Computed values

We ran HISS on a near-interface Ge vacancy in a pseudomorphic Si0.5Ge0.5/Si(001) heterostructure (in Si0.5Ge0.5, 2.1 Å from interface 1, bonded to 4 Si atoms) (remark: one site in one model; a nearby site is lower; a lower state of another sort isn't counted; not converged with the cell's size; the same calculation in HSE06 missed its lab check) and found that its thermodynamic charge-state transition energy (-1/-2) from the valence band top of Si0.5Ge0.5 is 0.66 eV. We ran HSE06 on a Si vacancy close to the SiO2/strained Si0.5Ge0.5(001) interface (in-plane lattice constant of Si) (2.2 Å deep in Si0.5Ge0.5 from interface 1, site coordinated by 2 Ge and 2 Si) (remark: one site in one model; this method missed its lab check) and found that its thermodynamic charge-state transition energy (-1/-2) from the valence band top of Si0.5Ge0.5 is 0.68 eV, its trap level (-1/-2) below E_C of Si0.5Ge0.5 is 0.05 eV, its -1/-2 trap level above the valence band edge of amorphous SiO2 is 4.67 eV and its CTL (-1/-2) depth below the a-SiO2 CBM is 2.80 eV. When an interstitial H defect in the near-interface region of a HfO2/SiO2/Si0.5Ge0.5(001) stack with the Si0.5Ge0.5 strained to match Si (0.6 Å into the amorphous SiO2 from interface 1, the upper (001) face of Si0.5Ge0.5 against SiO2, bonded to 1 Ge + 1 Si at charge +1, bonded to 1 Si at charge -1) is calculated with TASK (remark: one site in one model; its rebonding leaves an atom further out short of a bond; the same calculation in HSE06 missed its lab check), the thermodynamic charge-state transition energy (0/-1) from the valence band top of Si0.5Ge0.5 is 0.29 eV.